First-principles data

Within CCSD(T)//ωB97X-D3(BJ), the vapor-phase ligand metathesis of MoCl4 with Al(CH3)3 giving Mo(CH3)Cl3 and Al(CH3)2Cl (remark: not checked against measurements) is found to have a reaction enthalpy at 298 K of -65.5 kJ/mol.
the gas-phase reaction SiMe(NMe2)3 + HF → SiMeF(NMe2)2 + HNMe2 was studied in CCSD(T)//PBE0-D3(BJ) (remark: not checked against measurements), where its reaction enthalpy at 298 K equals -91.7 kJ/mol.
the gas-phase abstraction HfI4 + CH3 → HfI3 + CH3I was studied in r2SCAN-D4//ωB97X-D3(BJ) (remark: the same calculation in ωB97M-V missed its lab check on transition metals' reaction enthalpies; strong spin-orbit coupling is left out), where its reaction enthalpy at 298 K equals 126.5 kJ/mol.
Within ωB97M(2)//PBE0-D3(BJ), the gas-phase reaction V(NiPr2)4 → V(NHiPr)(NiPr2)3 + propene (remark: not checked against measurements) is found to have a reaction enthalpy at 298 K of 25.7 kJ/mol.
the gas-phase reaction Pt(CH3)2(CO)2 → Pt(CH3)2(CO) + CO was studied in rev-vdW-DF2//PBE0-D3(BJ) (remark: not checked against measurements), where its reaction enthalpy at 298 K equals 143.8 kJ/mol.
Within CCSD(T)//ωB97X-D3(BJ), the gas-phase ligand exchange Si(CH3)4 + Si2H6 → SiH(CH3)3 + CH3SiH2SiH3 (remark: not checked against measurements) is found to have a reaction enthalpy at 298 K of 7.6 kJ/mol.
the gas-phase proton-transfer reaction Zn(CH3)2 + CH3OH → Zn(CH3O)(CH3) + CH4 was studied in ωB97M-V//ωB97X-D3(BJ), where its reaction enthalpy at 298 K equals -57.1 kJ/mol, its Gibbs energy of reaction at 100 °C and 1 bar equals -53.9 kJ/mol, its Gibbs energy of reaction at 200 °C and 1 bar equals -52.5 kJ/mol, its Gibbs energy of reaction at 300 °C and 1 bar equals -50.9 kJ/mol and its Gibbs energy of reaction at 400 °C and 1 bar equals -49.2 kJ/mol.
the gas-phase reaction AlH2(iBu) → AlH3 + Me2C=CH2 was studied in ωB97M(2)//PBE0-D3(BJ) (remark: not checked against measurements), where its reaction enthalpy at 298 K equals 102.7 kJ/mol.
Within PBE0-D3(BJ), the gas-phase reaction Hf(NMe2)3(NiPr2) → HfH(NMe2)3 + iPrN=CMe2 (remark: not checked against measurements) is found to have a reaction enthalpy at 298 K of 173.2 kJ/mol and a reaction entropy at 298 K and 1 bar of 199 J/(mol K).
the gas-phase reaction Rh(EtCp)(C2H4)2 + NH3 → Rh(NH2)(C2H4)2 + EtCpH was studied in CCSD(T)//PBE0-D3(BJ) (remark: not checked against measurements), where its reaction enthalpy at 298 K equals 221.1 kJ/mol.
Within rev-vdW-DF2//PBE0-D3(BJ), the gas-phase reaction SiH4 → SiH2 + H2 (remark: the same calculation in ωB97M-V missed its lab check) is found to have a reaction enthalpy at 298 K of 229.0 kJ/mol.
the silylation channel of the gas-phase TaBr5 + Si2H6 reaction leading to Ta(SiH3)Br4 + SiH3Br was studied in PW6B95-D3(BJ)//ωB97X-D3(BJ) (remark: not checked against measurements), where its reaction enthalpy at 298 K equals 29.8 kJ/mol.
the gas-phase silylation Ir(CH2CHCH2)(CO)3 + Si2H6 → Ir(SiH3)(CO)3 + SiH3CH2CHCH2 was studied in CCSD(T)//ωB97X-D3(BJ) (remark: not checked against measurements), where its reaction enthalpy at 298 K equals -13.8 kJ/mol.
the gas-phase reaction GaH2(NHMe) → GaH3 + HN=CH2 was studied in PBE0-D3(BJ) (remark: not checked against measurements), where its reaction enthalpy at 298 K equals 170.7 kJ/mol and its reaction entropy at 298 K and 1 bar equals 142 J/(mol K).
the gas-phase reaction Al(CH2CHCH2)(CH3)2 → Al(CH2CHCH2)(CH3) + CH3 was studied in r2SCAN+rVV10//PBE0-D3(BJ) (remark: not checked against measurements), where its reaction enthalpy at 298 K equals 299.1 kJ/mol.
the gas-phase proton-transfer reaction AlH(CH3)2 + CH3OH → Al(CH3O)(CH3)2 + H2 was studied in r2SCAN-D4//ωB97X-D3(BJ), where its reaction enthalpy at 298 K equals -139.4 kJ/mol.
Within r2SCAN-D4//ωB97X-D3(BJ), the silylation channel of the gas-phase WF6 + SiH2Cl2 reaction leading to W(SiHCl2)F5 + HF (remark: not checked against measurements) is found to have a reaction enthalpy at 298 K of 173.4 kJ/mol.
the gas-phase reaction CH3N(CH3)CH2CH2NCH2 → CH3N(CH2)CH3 + CH2NCH2 was studied in r2SCAN+rVV10//PBE0-D3(BJ) (remark: not checked against measurements), where its reaction enthalpy at 298 K equals 242.5 kJ/mol.
Within rev-vdW-DF2//PBE0-D3(BJ), the gas-phase reaction chd → cyclo[CH2CHCHCHCHCH] + H (chd: 1,3-cyclohexadiene) is found to have a reaction enthalpy at 298 K of 301.9 kJ/mol.
Within r2SCAN-D4//PBE0-D3(BJ), the gas-phase reaction PEt3 → PHEt2 + C2H4 (remark: not checked against measurements) is found to have a reaction enthalpy at 298 K of 119.7 kJ/mol.
the gas-phase reaction RuO4 → RuO2 + O2 was studied in r2SCAN+rVV10//PBE0-D3(BJ) (remark: not checked against measurements), where its reaction enthalpy at 298 K equals 405.6 kJ/mol.
Within CCSD(T)//PBE0-D3(BJ), the gas-phase reaction SeH(CF3) → Se + CHF3 (remark: not checked against measurements) is found to have a reaction enthalpy at 298 K of 131.8 kJ/mol.
Within r2SCAN-D4//ωB97X-D3(BJ), the oxidative addition MoI4(g) + NH3(g) → MoH(NH2)I4(g) (remark: the same calculation in ωB97M-V missed its lab check on transition metals' reaction enthalpies) is found to have a reaction enthalpy at 298 K of 74.1 kJ/mol.
Within ωB97M-V//ωB97X-D3(BJ), the oxygen-transfer redox reaction WOF4(g) + CO(g) → WF4(g) + CO2(g) (remark: this method missed its lab check on transition metals' reaction enthalpies) is found to have a reaction enthalpy at 298 K of 134.6 kJ/mol, a Gibbs energy of reaction at 100 °C and 1 bar of 131.8 kJ/mol, a Gibbs energy of reaction at 200 °C and 1 bar of 131.4 kJ/mol, a Gibbs energy of reaction at 300 °C and 1 bar of 131.1 kJ/mol and a Gibbs energy of reaction at 400 °C and 1 bar of 130.8 kJ/mol.